With rev-vdW-DF2, we obtain for the reaction Ti(NH2)Br4* → Ti(HBr)(NH)Br3* on N/Ti-terminated TiN(100) a N-H distance in the transition state (breaking bond) of 2.17 Å, a Br-H distance in the transition state (forming bond) of 1.46 Å, a magnitude of the transition state's imaginary frequency (rigid slab) of 131 cm-1, a net Bader charge on the adsorbate in the transition state of -1.02 e and a zero-point correction to the forward barrier of -0.18 eV.

With rev-vdW-DF2, we obtain for the reaction Ta(N(CH3)2)2(NH2)* → Ta(HN(CH3)2)(N(CH3)2)(NH)* on N-terminated ε-TaN(10-11) a N-H distance in the transition state (breaking bond) of 1.26 Å, a N-H distance in the transition state (forming bond) of 1.38 Å, a magnitude of the transition state's imaginary frequency (rigid slab) of 1181 cm-1, a net Bader charge on the adsorbate in the transition state of 0.05 e and a zero-point correction to the forward barrier of -0.13 eV.

With rev-vdW-DF2, we obtain for the surface reaction NH3_ads → NH2_ads + H_ads on Ru(10-15) with 5.9 × 10¹⁴ cm⁻² of preadsorbed C2H5 (supercell area of 1.35 nm²) (remark: the layer has a lower arrangement that the search missed; the layer rearranges into a higher form than its reference, and a lower one may exist; the search may have missed a lower arrangement of the layer) a N-H distance in the transition state (breaking bond) of 1.39 Å, a magnitude of the transition state's imaginary frequency (rigid slab) of 1194 cm-1, a net Bader charge on the adsorbate in the transition state of -0.18 e and a zero-point correction to the forward barrier of -0.21 eV.

Calculations on the reaction Mo(NH3)(Cp)* → Mo(NH2)(Cp)* + H* on Mo/N-terminated β-Mo2N(001) with rev-vdW-DF2 yield a N-H distance in the transition state (breaking bond) of 1.30 Å, a magnitude of the transition state's imaginary frequency (rigid slab) of 1055 cm-1, a net Bader charge on the adsorbate in the transition state of -0.14 e and a zero-point correction to the forward barrier of -0.16 eV.